* Ag3VTe4 in No. 215, +2% (110) biaxial strain: PET-OMat-S (machine-learned potential) lowest optical phonon at the zone centre (negative if imaginary) 30.97 cm⁻¹
* WMnFeAl in No. 216: PBEsol density of states within about 0.2 eV of the Fermi level 0.260 states/eV per atom, mean Fermi velocity 2.208 10⁵ m/s